First-principles data

HgS2Zn in P3m1, #156, under uniaxial strain of -1.5% in the [11-20] direction; PBEsol; strain energy 1.045 meV per atom; tension-positive uniaxial stress -0.898 GPa
Bi2O6Sr in P-31m, #162, under uniaxial strain of -3% in the [0001] direction; MACE-MPA-0 (machine-learned potential); strain energy 2.682 meV per atom; tension-positive uniaxial stress -1.679 GPa
alpha-caesium tin iodide in Pm-3m, #221, under uniaxial strain of +1% in the [001] direction; SevenNet-l3i5 (machine-learned potential); strain energy 0.477 meV per atom; tension-positive uniaxial stress 0.306 GPa
Ge2MoSi2Ti in C2, #5, (100) plane strained biaxially by +2.4%, remaining dimensions unchanged; PET-OMat-S (machine-learned potential); strain energy 18.91 meV per atom; average in-plane stress (σxx + σyy)/2 (tensile > 0) 8.111 GPa
Al2GaInO6 in R3, #146, (10-10) in-plane biaxial strain of -1.2%; MACE-MPA-0 (machine-learned potential); strain energy 3.223 meV per atom; average in-plane stress (σxx + σyy)/2 (tensile > 0) -4.353 GPa
Cu7InO4 in P2/m, #10, under uniaxial strain of +3% in the [001] direction; SevenNet-0+D3(BJ) (machine-learned potential) (remark: doubtful: it relaxed to a cell whose proportions differ from the given one's by over 8%); strain energy 2.296 meV per atom; tension-positive uniaxial stress 1.912 GPa
Al3As2Sb in Imm2, #44, under uniaxial strain of +0.8% in the [100] direction; PBEsol; strain energy 0.445 meV per atom; tension-positive uniaxial stress 0.738 GPa
As2In6P3Sb in P31m, #157, (0001) in-plane biaxial strain of +2%; GFN1-xTB (tight binding); strain energy 6.911 meV per atom; average in-plane stress (σxx + σyy)/2 (tensile > 0) 1.929 GPa
hafnium titanate in I-4m2, #119, (110) in-plane biaxial strain of +0.5%; RPBE; strain energy 0.371 meV per atom; average in-plane stress (σxx + σyy)/2 (tensile > 0) 0.901 GPa
Ba2ZrTiO6 in P4/mmm, -0.5% biaxial strain in the (100) plane; PET-MAD-S 1.6 (machine-learned potential); strain energy 0.765 meV per atom; average in-plane stress (σxx + σyy)/2 (tensile > 0) -1.782 GPa
C6Cs2IrLiN6 in Fm-3m, #225, (001) in-plane biaxial strain of +2.4%; LDA; strain energy 5.458 meV per atom; average in-plane stress (σxx + σyy)/2 (tensile > 0) 1.831 GPa
Fe3Co3Si2 in R3m, -3% biaxial strain in the (0001) plane; PET-OMat-S (machine-learned potential); strain energy 27.66 meV per atom; average in-plane stress (σxx + σyy)/2 (tensile > 0) -13.84 GPa